Crystal & Symmetry & System & Functional & Result \\
\hline
MgSiAs2 & P41212 & - & r2SCAN meta-GGA & incompressibility 58 GPa \\
tetragonal PdPt₄S₅ & P4₂/m & - & r2SCAN meta-GGA & net magnetization 0.00 μ_B/atom \\
rhombohedral Mg₂Ni₃O₈ & R3̄m & temperature: 300 & r2SCAN+U & largest eigenvalue of κ_lat (r2SCAN+U, phonon BTE, T = 300 K) 44.27 W/m-K; average κL at 300 K without isotope scattering (r2SCAN+U, phonon BTE) 34.88 W/m-K; Γ_4ph/Γ_total of heat-carrying phonons at 300 K (r2SCAN+U, BTE) 3.1 %; mean free path at which the normalized cumulative κph reaches 0.5 at 300 K in r²SCAN+U BTE calculations 84.4 nm; BTE-calculated LTC along the a axis at 300 K using r2SCAN+U 44.27 W/m-K; r2SCAN+U phonon thermal conductivity in the b direction at 300 K from the Boltzmann transport equation 44.27 W/m-K \\
monoclinic Hf₃Be₂C₄ & C2/c & - & r2SCAN meta-GGA & net magnetization 0.00 μ_B/atom \\
Lu3SnSe2 & Immm & - & r2SCAN meta-GGA & minimum over directions of the r2SCAN phonon-limited resistivity ρ at 300 K 22.44 μΩ·cm; ρ_max/ρ_min over crystal directions in r2SCAN 1.16; Ziman resistivity ρe-ph at T = 77 K (r²SCAN) 4.70 μΩ·cm; temperature coefficient of the phonon-limited resistivity at 300 K in r2SCAN 0.349 % per K; τ_Drude (300 K, r2SCAN) 12.1 fs; Drude plasma frequency calculated with r2SCAN 4.07 eV \\
monoclinic Li₂BaGaAlO₂N₂ & P2/m & - & DFT-LDA & net magnetization 0.00 μ_B/atom \\
monoclinic Mg₄HfN₄ & P2/m & - & HSE06 hybrid DFT & calculated Eg^dir 2.41 eV \\
orthorhombic Al₄Si₃O₁₂ & Pnma & (011) surface plane & r2SCAN meta-GGA & VBM depth below vacuum 7.06 eV \\
trigonal Mg₆Sn₂Sb & P3̄m1 & (112̄1) surface plane & r2SCAN meta-GGA & surface energy γ 0.47 J m⁻² \\
orthorhombic Ca₃PdO₄ & Cmce & - & HSE06 hybrid DFT & calculated VBM–CBM gap 3.05 eV \\
TeSe2 & P-3 & - & r2SCAN+rVV10 & shear elastic modulus 17 GPa; modulus of elasticity 41 GPa \\
CsMgAlF6 & Imma & - & r2SCAN meta-GGA & incompressibility 68 GPa \\
monoclinic ordered Ga₀.₈₇₅Al₀.₁₂₅Sb₀.₅As₀.₅ & Pm & - & HSE06 hybrid DFT & calculated VBM–CBM gap 0.62 eV \\
cubic RuCu₇ & Fm3̄m & - & r2SCAN meta-GGA & site magnetic moment (max.) 0.62 Bohr magnetons; magnetisation μ0M 0.00 T; Fermi-level spin polarization magnitude 0.00 %; magnetic energy difference ΔE = E_other − EFM (lowest-energy other order) -10.1 meV per magnetic atom \\
hexagonal V₄CAs₃ & P6₃/mmc & (101̄0) surface plane & r2SCAN meta-GGA & surface energy γ 1.93 J m⁻² \\
IrTe2 & P2/m & - & DFT-LDA & net magnetization 0.00 μ_B/atom \\